Computed values

Si2CGe in P3m1, (11-20) surface, 3.5 Å film / LDA (remark: doubtful: it includes the strain energy of another functional's geometry) / γ_surf: 0.55 J/m^2